methylated amorphous SiO2 (a model of SiOCH), with 2.8 Si-CH3 and 1.4 OH per nm², carrying the product of O-H* + Ru(dmbd)(CO)3 → O-Ru(CO)3(dmbd·H)*, H2 adsorbed, 1.45 nm² cell; transition-state theory on rev-vdW-DF2//r2SCAN+rVV10 (remark: not checked against measurements; one patch of a glass that a learned potential made; the slab may have a lower form); common logarithm of k_des in s⁻¹ for the molecularly adsorbed species leaving intact at 150 °C 12.7; common logarithm of k_des in s⁻¹ for the molecularly adsorbed species leaving intact at 250 °C 12.7; common logarithm of k_des in s⁻¹ for the molecularly adsorbed species leaving intact at 350 °C 12.7; common logarithm of k_des in s⁻¹ for the molecularly adsorbed species leaving intact at 450 °C 12.6